First-principles data

formula	symmetry	system	theory	remark	result
Sr2AgAuO4	C2/m	-	r²SCAN	doubtful: two programs disagree under PBEsol	hole mass (harmonic mean over directions) 0.807 m_e
B6As5Sb	Cm	+2% biaxial strain in the (001) plane, other dimensions held	PBEsol	-	hole mass (harmonic mean over directions) 0.241 m_e; energy relative to the unstrained cell 11.28 meV/atom; mean in-plane stress, positive in tension 6.100 GPa